Calculated properties

BEEF-vdW predicts that C2HfTi [R3m, #160] has a D(E) averaged from about 0.4 eV below to about 0.4 eV above EF of 0.161 states/eV per atom.

r2SCAN+D4 predicts that S substituting for N (site 1 of 2) in AlAs4Ga5N2 [Cm, #8] (substituted fraction x = 1/6) has an energy of substitution of -0.94 eV.

optPBE-vdW gives Cu substituting for Ag (site 1 of 2) in Ag3GaPd12 [P4/mmm, #123] (substituted fraction x = 1/6) a D(E) averaged from about 0.4 eV below to about 0.4 eV above EF of 0.938 states/eV per atom.

PET-OMat-S (machine-learned potential) predicts that a neutral Pt-on-Hf antisite defect in Hf2Pt9Ti [P4/mmm, #123] (48 atoms per supercell, pure elements as reference) has a formation energy of 3.64 eV.

PBEsol predicts that MgAl2B6 [P6/mmm] (remark: without LO-TO splitting) has a highest optical phonon frequency at Γ of 954 cm⁻¹.

HSE06 predicts that In substituting for Ga (site 3 of 3) in AlAs2Ga3Sb2 [Pm, #6] (substituted fraction x = 1/12) has a calculated width of the largest electronic gap close to EF of 0.309 eV and a calculated E_gap (HOMO-LUMO) of 0.309 eV.

r2SCAN gives a neutral Se vacancy (site 3 of 3) in S5Se3Zn8 [R3m, #160] (supercell of 48 atoms) an average outward breathing displacement of the defect's nearest neighbours of -0.322 angstrom and a maximum host-atom displacement of 0.526 angstrom.

r2SCAN predicts that Al substituting for Ga in CoGaSn [F-43m, #216] (substituted fraction x = 1/8) has a unit-cell edge length a of 5.876 angstrom, a mean dopant–neighbour distance over the 4 closest atoms of 2.549 angstrom and a relative change in mean atomic volume of -0.038 %.